## cubic K2PdH6 [Fm-3m]
PET-OMAD-S (machine-learned potential) results
Hill-averaged shear modulus GH: 9.13 GPa
polycrystalline Young's modulus (Hill): 23.08 GPa
elastic stiffness coefficient c11: 28.22 GPa
elastic stiffness coefficient c12: 10.34 GPa
elastic stiffness coefficient c44: 9.26 GPa
Poisson's ratio (Hill): 0.264

## Y4Ti4Sn3Ge [I4mm]
PET-OMat-S (machine-learned potential) results
Hill-averaged shear modulus GH: 37.05 GPa
polycrystalline Young's modulus (Hill): 95.34 GPa
elastic stiffness coefficient c11: 152.3 GPa
elastic stiffness coefficient c12: 23.70 GPa
elastic stiffness coefficient c13: 45.31 GPa
elastic stiffness coefficient c33: 137.7 GPa

## BeGeN2 [I-42d]
PET-OMAD-S (machine-learned potential) results
Hill-averaged shear modulus GH: 140.8 GPa
polycrystalline Young's modulus (Hill): 340.7 GPa
elastic stiffness coefficient c11: 315.1 GPa
elastic stiffness coefficient c12: 130.5 GPa
elastic stiffness coefficient c13: 135.1 GPa
elastic stiffness coefficient c33: 331.8 GPa

## trigonal Mg2Zn2S3Te [P3m1]
GGA-PBEsol results
Hill-averaged shear modulus GH: 19.92 GPa
polycrystalline Young's modulus (Hill): 53.53 GPa
elastic stiffness coefficient c11: 83.96 GPa
elastic stiffness coefficient c12: 44.14 GPa
elastic stiffness coefficient c13: 38.24 GPa
elastic stiffness coefficient c33: 106.1 GPa

## Ti4RuAg [P4/mmm]
PET-OMat-S (machine-learned potential) results
Hill-averaged shear modulus GH: 60.95 GPa
polycrystalline Young's modulus (Hill): 157.5 GPa
elastic stiffness coefficient c11: 235.9 GPa
elastic stiffness coefficient c12: 64.81 GPa
elastic stiffness coefficient c13: 96.20 GPa
elastic stiffness coefficient c33: 159.7 GPa

## LuTaN2 [P63/mmc]
PET-MAD-S 1.6 (machine-learned potential) results
Hill-averaged shear modulus GH: 173.1 GPa
polycrystalline Young's modulus (Hill): 420.2 GPa
elastic stiffness coefficient c11: 472.4 GPa
elastic stiffness coefficient c12: 140.3 GPa
elastic stiffness coefficient c13: 123.7 GPa
elastic stiffness coefficient c33: 481.4 GPa

## orthorhombic Ti3VC3N [Amm2]
SevenNet-l3i5 (machine-learned potential) results
Hill-averaged shear modulus GH: 156.8 GPa
polycrystalline Young's modulus (Hill): 391.3 GPa
Poisson's ratio (Hill): 0.247
longitudinal wave speed cL in a polycrystal: 9.486 km s⁻¹
vt (polycrystal): 5.495 km s⁻¹
ΘD (elastic): 849.3 K

## cubic KBaHgBi [F-43m]
PET-MAD-S 1.6 (machine-learned potential) results
Hill-averaged shear modulus GH: 14.04 GPa
polycrystalline Young's modulus (Hill): 34.85 GPa
elastic stiffness coefficient c11: 40.35 GPa
elastic stiffness coefficient c12: 13.42 GPa
elastic stiffness coefficient c44: 14.44 GPa
Poisson's ratio (Hill): 0.241

## tetragonal ordered InP0.4As0.6 [I-4m2]
MACE-MPA-0 (machine-learned potential) results
Hill-averaged shear modulus GH: 23.81 GPa
polycrystalline Young's modulus (Hill): 62.95 GPa
elastic stiffness coefficient c11: 97.19 GPa
elastic stiffness coefficient c12: 30.33 GPa
elastic stiffness coefficient c13: 49.33 GPa
elastic stiffness coefficient c33: 78.25 GPa

## orthorhombic Ge7C [Amm2]
PET-MAD-S 1.6 (machine-learned potential) results
Hill-averaged shear modulus GH: 47.66 GPa
polycrystalline Young's modulus (Hill): 118.6 GPa
Poisson's ratio (Hill): 0.245
empirical-model Hv: 7.197 GPa
longitudinal wave speed cL in a polycrystal: 5.091 km s⁻¹
vt (polycrystal): 2.960 km s⁻¹

## YLi4Ag [F-43m]
PET-OMat-S (machine-learned potential) results
Hill-averaged shear modulus GH: 6.65 GPa
polycrystalline Young's modulus (Hill): 18.58 GPa
elastic stiffness coefficient c11: 38.83 GPa
elastic stiffness coefficient c12: 25.29 GPa
elastic stiffness coefficient c44: 6.58 GPa
Poisson's ratio (Hill): 0.396

## tetragonal VGeP [I4mm]
PET-OMAD-S (machine-learned potential) results
Hill-averaged shear modulus GH: 134.2 GPa
polycrystalline Young's modulus (Hill): 310.7 GPa
elastic stiffness coefficient c11: 318.5 GPa
elastic stiffness coefficient c12: 90.16 GPa
elastic stiffness coefficient c13: 59.76 GPa
elastic stiffness coefficient c33: 307.1 GPa

## monoclinic BaSrCaB2O6 [Cm]
SevenNet-0 (machine-learned potential) results
Hill-averaged shear modulus GH: 34.89 GPa
polycrystalline Young's modulus (Hill): 90.88 GPa
highest Γ-point phonon frequency of the simulation cell: 1200 cm-1
Poisson's ratio (Hill): 0.302
longitudinal wave speed cL in a polycrystal: 5.399 km s⁻¹
vt (polycrystal): 2.874 km s⁻¹

## cubic Ba3ZnO [Pm-3m]
SevenNet-0 (machine-learned potential) results
Hill-averaged shear modulus GH: 12.33 GPa
polycrystalline Young's modulus (Hill): 33.45 GPa
elastic stiffness coefficient c11: 56.52 GPa
elastic stiffness coefficient c12: 30.02 GPa
elastic stiffness coefficient c44: 11.75 GPa
Poisson's ratio (Hill): 0.356

## tetragonal CdHg2SeTe2 [I-4m2]
GGA-PBEsol results
Hill-averaged shear modulus GH: 13.55 GPa
polycrystalline Young's modulus (Hill): 36.89 GPa
elastic stiffness coefficient c11: 68.47 GPa
elastic stiffness coefficient c12: 26.85 GPa
elastic stiffness coefficient c13: 38.82 GPa
elastic stiffness coefficient c33: 53.22 GPa

## rhombohedral Y2AsTe [R-3m]
PET-MAD-S 1.6 (machine-learned potential) results
Hill-averaged shear modulus GH: 37.26 GPa
polycrystalline Young's modulus (Hill): 92.54 GPa
elastic stiffness coefficient c11: 108.7 GPa
elastic stiffness coefficient c12: 29.45 GPa
elastic stiffness coefficient c13: 41.25 GPa
elastic stiffness coefficient c33: 96.49 GPa

## tetragonal Ba2GaTaO6 [P4/mmm]
PET-OMAD-S (machine-learned potential) results
Hill-averaged shear modulus GH: 97.01 GPa
polycrystalline Young's modulus (Hill): 240.2 GPa
elastic stiffness coefficient c11: 312.8 GPa
elastic stiffness coefficient c12: 97.13 GPa
elastic stiffness coefficient c13: 95.32 GPa
elastic stiffness coefficient c33: 203.1 GPa

## hexagonal KGaSi [P-6m2]
PET-MAD-S 1.6 (machine-learned potential) results
Hill-averaged shear modulus GH: 28.40 GPa
polycrystalline Young's modulus (Hill): 67.54 GPa
elastic stiffness coefficient c11: 115.6 GPa
elastic stiffness coefficient c12: 28.33 GPa
elastic stiffness coefficient c13: 7.06 GPa
elastic stiffness coefficient c33: 47.53 GPa

## Hg3STe2 [Cmc21]
GGA-PBEsol results
Hill-averaged shear modulus GH: 14.03 GPa
polycrystalline Young's modulus (Hill): 38.24 GPa
highest Γ-point phonon frequency of the simulation cell: 253.8 cm-1
Poisson's ratio (Hill): 0.363
longitudinal wave speed cL in a polycrystal: 2.874 km s⁻¹
vt (polycrystal): 1.332 km s⁻¹

## rhombohedral CdGaSbS [R3m]
GGA-PBEsol results
Hill-averaged shear modulus GH: 24.78 GPa
polycrystalline Young's modulus (Hill): 64.75 GPa
elastic stiffness coefficient c11: 95.48 GPa
elastic stiffness coefficient c12: 37.66 GPa
elastic stiffness coefficient c13: 32.73 GPa
elastic stiffness coefficient c33: 105.5 GPa

## monoclinic MgAs3P [Pc]
PET-MAD-S 1.6+D3(BJ) (machine-learned potential) results
Hill-averaged shear modulus GH: 34.40 GPa
polycrystalline Young's modulus (Hill): 84.20 GPa
highest Γ-point phonon frequency of the simulation cell: 361.2 cm-1
MgP4–MgAs4 mixing energy (P21/c endmembers as reference): 16.42 meV per atom
Poisson's ratio (Hill): 0.224
longitudinal wave speed cL in a polycrystal: 4.756 km s⁻¹

## orthorhombic Mg3Au2Cu [Cmmm]
PET-OMat-S (machine-learned potential) results
Hill-averaged shear modulus GH: 31.24 GPa
polycrystalline Young's modulus (Hill): 82.19 GPa
Poisson's ratio (Hill): 0.315
longitudinal wave speed cL in a polycrystal: 3.691 km s⁻¹
vt (polycrystal): 1.916 km s⁻¹
ΘD (elastic): 247.1 K

## tetragonal Y3LiCu2 [P4/mmm]
PET-MAD-S 1.6 (machine-learned potential) results
Hill-averaged shear modulus GH: 27.18 GPa
polycrystalline Young's modulus (Hill): 68.58 GPa
elastic stiffness coefficient c11: 94.75 GPa
elastic stiffness coefficient c12: 35.18 GPa
elastic stiffness coefficient c13: 29.57 GPa
elastic stiffness coefficient c33: 63.38 GPa

## trigonal RbLiTeBr6 [P312]
GGA-PBEsol results
Hill-averaged shear modulus GH: 4.66 GPa
polycrystalline Young's modulus (Hill): 12.26 GPa
elastic stiffness coefficient c11: 21.37 GPa
elastic stiffness coefficient c12: 9.44 GPa
elastic stiffness coefficient c13: 8.19 GPa